DFT results

[HSE06] ordered Hf₀.₅Zr₀.₅O₂ in P2₁, La atom occupying a Zr lattice site, alloy with ordered site occupancies: magnitude of the La displacement from its lattice site for defect charge +1 = 0.08 Å